Simulation summary

Crystal, Space group, Case, Functional, Remark, Result, expt.
Sn₂Se₃(001) surface, No. 62, 14.3 Å thick layer, MS1, doubtful: it includes the strain energy of another functional's geometry, γ_surf 0.04 J m-2, -
Sr₂GeO₄, No. 11, -, GGA-PBEsol, -, E_f -2.55 eV per atom, -
CaY₂O₄, No. 63, "vanadium substitutional on Y, 1-in-8 replacement", DD-r²SCANH, -, computed maximum bandgap in the neighbourhood of the Fermi energy 4.700 eV; computed highest occupied to lowest unoccupied eigenvalue gap 4.700 eV; total spin magnetic moment of the cell 2 μ_B; highest spin moment of any atom 1.655 μ_B, -
VCo₅, No. 65, -, MEAM (force field), -, arithmetic mean of the Voigt and Reuss shear moduli 68.25 GPa; aggregate Young's modulus Y (VRH) 183.0 GPa; isotropic Poisson ratio (VRH) 0.340; longitudinal wave speed cL in a polycrystal 5.728 km s⁻¹; transverse elastic wave velocity in the polycrystal 2.817 km s⁻¹; Debye temperature ΘD from the average sound velocity 421.9 K, -
Pb₃Cd₃S₅Se, No. 1, "neutral S-on-Pb antisite (S_Pb) (site 1 of 3), pure-element reservoirs, 24-atom supercell", DFT-LDA, doubtful: it includes the strain energy of another functional's geometry, defect formation energy 1.85 eV, -
KHfCl₃, No. 194, -, r2SCAN meta-GGA, -, E_f -1.74 eV per atom, -
Mg₂Eu, -, "slab model of the (10-10) surface, ≈11 Å thick, Eu → Sr substitution at the outermost Eu sites", r2SCAN meta-GGA, -, electronic density of states near the Fermi level (within about 0.2 eV) 0.827 states/eV per atom; spin polarisation in the vicinity of the Fermi level 19.70 %; highest spin moment of any atom 7.143 μ_B, -
Mg₄SnGe₃N₈, No. 1, -, HSE06 hybrid DFT, -, energy relative to the composition-weighted average of MgGeN₂ and MgSnN₂ in their Pna21 forms 11.21 meV/atom, -
K₃BP₂(110) surface, No. 15, 12.3 Å thick layer, DFT-LDA, -, ionization energy 3.02 eV, -
Rb₅H₃Cl₂(100) surface, No. 12, 18.7 Å thick layer, r²SCAN+D3(BJ)-ATM+SOC, -, ionization energy 2.89 eV, -
Pb₄Sn₄Se₂Te₃S₃, No. 6, -, GGA-PBEsol, -, density 6.950 g/cm³; mean distance to the closest neighbouring atom 2.866 angstrom; unit cell dimension a 7.506 angstrom; cell parameter along the b axis 4.295 angstrom; cell parameter along the c axis 14.58 angstrom; β (conventional cell) 99.39 degrees, -
wurtzite BeO, -, "In substitutional on Be (In_Be), 1-in-18 replacement", TM, "doubtful: the moment doesn't fit the electron count, so bands are partly filled on this k-mesh", total spin magnetic moment of the cell 0.781 μ_B; highest spin moment of any atom 0.223 μ_B, -
Mg₅Sc₆Al, No. 65, "neutral missing Sc atom (v_Sc) (next to 1 Al, 7 Mg and 6 Sc), pure-element reservoirs, 36-atom supercell", PET-OMat-S (machine-learned potential), -, defect formation energy 1.26 eV, -
Y₇RuI₁₂, No. 148, -, HSE06 hybrid DFT, -, highest spin moment of any atom 0.095 μ_B, -
MnAl, -, "slab model of the (100) surface, thickness t ≈ 8 Å (ordered-cell indices), In substitution at the outermost Al sites", DFT-LDA, -, electronic density of states near the Fermi level (within about 0.2 eV) 0.751 states/eV per atom; spin polarisation in the vicinity of the Fermi level -9.80 %; highest spin moment of any atom 2.283 μ_B, -
YPd₂Ga(110) surface, No. 62, 7.6 Å thick layer, r2SCAN meta-GGA, -, mean distance to the closest neighbouring atom 2.581 angstrom; film thickness (nucleus to nucleus) 6.091 angstrom; minimum distance between any two atoms 2.445 angstrom, -
GdPtSi, I41md, "(110) surface, 5.8 Å film", HISS, -, computed bandgap 0.00 eV, -
Ti₂MoGe₂Si₄(001) surface, No. 21, 6.5 Å thick layer, PET-OMat-S (machine-learned potential), -, γ_surf 1.77 J m-2, -
Y2TeS, R3m, -, MS-PBEl, doubtful: it includes the strain energy of another functional's geometry, E_f -1.74 eV per atom, -
SrTa₂O₆, No. 62, "Na substitutional on Sr (Na_Sr), 1-in-4 replacement", r2SCAN meta-GGA, -, computed maximum bandgap in the neighbourhood of the Fermi energy 3.633 eV; computed highest occupied to lowest unoccupied eigenvalue gap 0.000 eV, "undoped SrTa2O6 (orthorhombic, Pnma): band gap = 4.4 eV"
Rb₂NaZrOF₅, No. 107, "neutral Na-on-Rb antisite (Na_Rb), 30-atom supercell", MS1, -, computed maximum bandgap in the neighbourhood of the Fermi energy 5.526 eV; computed highest occupied to lowest unoccupied eigenvalue gap 5.526 eV, -
MnNi4Si5Ge, Cm, -, GGA-PBEsol, -, average volume per atom 13.3 Å³/atom, -
CrB-type ScSi(100) surface, -, 4.0 Å thick layer, DFT-LDA, -, work function 4.06 eV, -
BiInS₃, No. 62, -, GGA-PBEsol, -, arithmetic mean of the Voigt and Reuss shear moduli 16.85 GPa; aggregate Young's modulus Y (VRH) 44.41 GPa; isotropic Poisson ratio (VRH) 0.318; longitudinal wave speed cL in a polycrystal 3.267 km s⁻¹; transverse elastic wave velocity in the polycrystal 1.688 km s⁻¹, -
Li₂TlAsI₆, -, "slab model of the (11-20) surface, thickness t ≈ 11 Å (ordered-cell indices), Br substitution at the outermost I sites", HSE06 hybrid DFT, doubtful: a label or description may not fit the structure that was computed, electron affinity 4.15 eV, -
Nb₈N, No. 136, "S substitutional on N (S_N), 1-in-4 replacement", GGA-PBEsol, -, electronic density of states near the Fermi level (within about 0.4 eV) 0.841 states/eV per atom, -
BaMgS₂(001) surface, No. 62, 6.9 Å thick layer, r²SCAN+rVV10, -, γ_surf 0.72 J m-2, -
Cs₂LiAgTiTe₄, No. 3, -, DFT-LDA, doubtful: it includes the strain energy of another functional's geometry, energy relative to the composition-weighted average of Cs₂Li₂TiTe₄ and Cs₂Ag₂TiTe₄ in their C222 forms 1.068 meV/atom, -
TiSn3S4Te4, C2/m, "P substituting for S, 1 in 12", DFT-LDA, doubtful: it includes the strain energy of another functional's geometry, substitution energy E_sub 1.85 eV, -
SrTeH2F4, P-1, -, SevenNet-0 (machine-learned potential), doubtful, E_f -1.83 eV per atom, -
MnCo₃Al₄(110) surface, No. 123, 4.0 Å thick layer, GGA-PBEsol, -, γ_surf 2.39 J m-2, -
Cu2HfSe3, P21/m, "sheet, 1 layer", HSE06+D3(BJ), doubtful: it includes the strain energy of another functional's geometry, E_f -0.66 eV per atom, -